First-principles data

Calculations on a Cl$_{O}$ center in amorphous Ta$_2$O$_5$ with hybrid DFT (HSE06) (remark: this method failed its lab check; a learned potential made the glass; the carrier often lies away from the defect) yield a site-to-site standard deviation of the ε(0/-1) transition level relative to the valence band maximum of 0.38 eV and a site-to-site standard deviation of the ε(+1/-1) transition level relative to the valence band maximum of 0.22 eV.